DFT results

TiN(111), with a full layer of NH in the places of the next N, tetrakis(tert-butoxo)hafnium adsorbed, 1.47 nm² cell by rev-vdW-DF2//r²SCAN+rVV10 (remark: not checked against measurements) → adsorption energy for molecular (undissociated) adsorption, negative if favorable -0.87 eV
Cu (111), bare, (1-ethyl-1,4-cyclohexadiene)(ethylbenzene)ruthenium adsorbed on a full inhibitor layer of pyridine (bound by pyridine → C5H4N* + ½ H2; 4.7 per nm²), less one molecule per cell,, A = 1.48 nm² per cell by r²SCAN+rVV10 (remark: not checked against measurements) → adsorption energy for molecular (undissociated) adsorption, negative if favorable -0.93 eV
amorphous HfO2 with 6.7×10¹⁴ OH/cm², dichlorodimethylsilane adsorbed, A = 1.19 nm² per cell by ωB97M-V//r²SCAN+rVV10 (remark: not checked against measurements; includes a rearrangement of the surface; one patch of a glass that a learned potential made; the adsorbed molecule has a nearly broken bond) → adsorption energy for molecular (undissociated) adsorption, negative if favorable -0.95 eV
amorphous SiO2 with 4.1×10¹⁴ OH/cm², MoO2Cl2 adsorbed on a full inhibitor layer of (dimethylamino)dimethyl(octyl)silane (bound by SiMe2(nOct)(NMe2) + H* → SiC10H23* + C2H7N; 2.8 per nm²), A = 1.45 nm² per cell by optB88-vdW//r²SCAN+rVV10 (remark: not checked against measurements; one patch of a glass that a learned potential made; the slab has a lower form) → adsorption energy for molecular (undissociated) adsorption, negative if favorable -0.84 eV
Mo (110), bare, MoF6 adsorbed on a full inhibitor layer of butylphosphonic acid (bound by BuPO3H2 → PC4H10O3* + ½ H2; 5.9 per nm²), less one molecule per cell,, A = 1.54 nm² per cell by optB88-vdW//r²SCAN+rVV10 (remark: not checked against measurements; the adsorbed precursor is ionized, so this holds only at about one per cell; the reference layer relaxed to a lower form) → adsorption energy for molecular (undissociated) adsorption, negative if favorable -2.00 eV
Ru(0001), with a quarter layer of O in hcp hollows (2×2), tricarbonyl(trimethylenemethane)ruthenium adsorbed on a full inhibitor layer of (dimethylamino)trimethylsilane (bound by SiMe3(NMe2) → SiC3H9* + C2H6N*; 1.1 per nm²), 1.76 nm² cell by rev-vdW-DF2//r²SCAN+rVV10 (remark: not checked against measurements; the inhibitors move aside, over an unknown barrier) → adsorption energy for molecular (undissociated) adsorption, negative if favorable -1.53 eV
bare W(110), dimethylbis(methylcyclopentadienyl)hafnium adsorbed on a full inhibitor layer of acetic acid (bound by AcOH → C2H3O2* + ½ H2; 7.4 per nm²), 1.48 nm² cell by r²SCAN+rVV10 (remark: not checked against measurements) → adsorption energy for molecular (undissociated) adsorption, negative if favorable -0.48 eV
AlN(0001), with NH2 on three in four of the top Al atoms and NH3 on the rest, carrying the product of Ru(PhEt)(Et-chd) → Ru(PhEt)* + Et-chd, H2 adsorbed, 1.00 nm² cell by rev-vdW-DF2//r²SCAN+rVV10 (remark: not checked against measurements; includes a rearrangement of the surface; the polar slab has an unscreened field; the precursor's own reaction is doubtful) → adsorption energy for molecular (undissociated) adsorption, negative if favorable -0.15 eV